DFT results

bare Ru(0001) surface, surface Ru atom (bonded to H and 9 Ru; level with the adsorbate-free surface's top heavy atom) beside intact adsorbed Ti(OiPr)4, coverage 0.63 per nm²; r²SCAN ΔSCF on r²SCAN+rVV10 geometries (remark: its lab check passed, but had no case like this); Ru 3d5/2 BE (vs. EF, one-point calibration to experiment) 279.63 eV; Ru 3d5/2 chemical shift referenced to the substrate's own Ru 3d5/2 line -0.36 eV; Ru 3d5/2 XPS shift due to initial-state effects, measured from the substrate's own peak -0.30 eV; final-state contribution to the Ru 3d5/2 core-level shift relative to the substrate peak -0.06 eV
bare Al(111) surface, Ru atom (in O3Ru; bonded to 3 O, and to Al of the surface) of reacted RuO4 (split into O3Ru (on Al) and O (on Al)), coverage 0.91 per nm²; PBEsol ΔSCF on r²SCAN+rVV10 geometries (remark: its lab check passed, but had no case like this; its calibration, in a metal, may not carry over; other products may be lower; less sure for a transition metal in a compound); Ru 3d5/2 BE (vs. EF, one-point calibration to experiment) 280.36 eV
hydroxylated monoclinic ZrO2(-111), with 4.5 bridging OH per nm², Ru atom (bonded to 8 C) of intact adsorbed RuCpEt(CO)2, coverage 0.75 per nm²; r²SCAN ΔSCF on r²SCAN+rVV10 geometries (remark: its lab check passed, but had no case like this; its calibration, in a metal, may not carry over; less sure for a transition metal in a compound); Ru 3d5/2 core ionization energy (relative to the vacuum level of the surface with no adsorbate, calibrated using one experimental peak) 287.09 eV
Si0.5Ge0.5(100) with Si–OH and Ge–H on every dimer, alternating sides along the dimer row, Ru atom (bonded to 4 O) of intact adsorbed RuO4, coverage 0.82 per nm²; HSE06 ΔSCF on r²SCAN+rVV10 geometries (remark: its lab check passed, but had no case like this; one random arrangement of the alloy; its calibration, in a metal, may not carry over; at best metastable, as a reacted form is lower; a bond of the surface opens; less sure, as electrons probably drifted into a level that the hole pulls down; functionals disagree widely; less sure for a transition metal in a compound); Ru 3d5/2 core ionization energy (relative to the vacuum level of the surface with no adsorbate, calibrated using one experimental peak) 289.12 eV